Relaxed structures from a DFT study of Zn on W's site in free-standing monolayer 2H-WS2

They can include metastable forms and reference structures, such as a clean host or a free molecule. Learned potentials proposed many of the starting structures, and made any amorphous part.

A slab (S72W35Zn, charge -2), relaxed in rev-vdW-DF2:
108
Lattice="19.0394 0 0 -9.5197 16.4886 0 0 0 19" pbc="T T F"
S 3.156 1.823 7.941
S 6.346 1.832 7.925
S 9.52 1.831 7.926
S 12.694 1.831 7.925
S 15.886 1.821 7.943
S -0.001 1.95 7.924
S -1.595 4.631 7.918
S 1.594 4.629 7.919
S 4.759 4.58 7.925
S 7.933 4.58 7.927
S 11.107 4.58 7.927
S 14.281 4.579 7.925
S -3.174 7.342 7.922
S 3.173 7.341 7.921
S 6.346 7.329 7.926
S 9.52 7.329 7.927
S 12.694 7.329 7.926
S 0 7.353 7.92
S -4.75 10.07 7.922
S -1.583 10.079 7.92
S 1.582 10.079 7.92
S 4.749 10.07 7.922
S 7.933 10.077 7.925
S 11.106 10.077 7.925
S -6.308 12.793 7.918
S -3.154 12.813 7.92
S -0.001 12.82 7.92
S 3.152 12.812 7.92
S 6.308 12.793 7.919
S 9.52 12.844 7.941
S -7.831 15.513 7.923
S 7.83 15.514 7.924
S -4.714 15.555 7.919
S -1.576 15.567 7.921
S 1.575 15.566 7.922
S 4.711 15.554 7.918
W 4.757 2.747 9.5
W 7.933 2.746 9.5
W 11.107 2.746 9.5
W 14.283 2.746 9.5
W -1.585 2.822 9.5
W 1.589 2.817 9.5
W -3.178 5.52 9.5
W -0.001 5.535 9.5
W 3.178 5.52 9.5
W 6.345 5.497 9.5
W 9.52 5.496 9.5
W 12.695 5.497 9.5
W -4.757 8.247 9.5
W 4.756 8.246 9.5
W 7.931 8.245 9.5
W 11.108 8.245 9.5
W -1.586 8.257 9.5
W 1.586 8.257 9.5
W -6.329 10.977 9.5
W -3.163 10.988 9.5
W -0.001 10.993 9.5
W 3.162 10.987 9.5
W 6.328 10.977 9.5
W 9.52 10.996 9.5
W -7.873 13.705 9.5
W -4.727 13.721 9.5
W -1.577 13.734 9.5
W 1.576 13.733 9.5
W 4.726 13.721 9.5
W 7.874 13.704 9.5
Zn -9.511 16.486 9.499
W -6.286 16.456 9.5
W -3.151 16.481 9.5
W -0.001 16.485 9.5
W 3.15 16.481 9.5
W 6.284 16.451 9.5
S 3.157 1.823 11.059
S 6.346 1.832 11.074
S 9.52 1.831 11.074
S 12.694 1.831 11.075
S 15.886 1.821 11.057
S -0.001 1.951 11.077
S -1.595 4.632 11.082
S 1.594 4.63 11.081
S 4.759 4.58 11.074
S 7.933 4.58 11.073
S 11.107 4.58 11.073
S 14.281 4.579 11.074
S -3.174 7.342 11.078
S 3.173 7.341 11.078
S 6.346 7.329 11.074
S 9.52 7.329 11.073
S 12.694 7.329 11.074
S 0 7.353 11.08
S -4.749 10.07 11.078
S -1.583 10.079 11.079
S 1.582 10.079 11.079
S 4.749 10.07 11.078
S 7.933 10.077 11.075
S 11.106 10.077 11.075
S -6.308 12.793 11.081
S -3.153 12.813 11.08
S -0.001 12.82 11.079
S 3.152 12.812 11.08
S 6.308 12.793 11.081
S 9.52 12.844 11.058
S -7.831 15.514 11.077
S 7.831 15.515 11.075
S -4.714 15.555 11.081
S -1.576 15.567 11.078
S 1.575 15.566 11.078
S 4.711 15.554 11.082
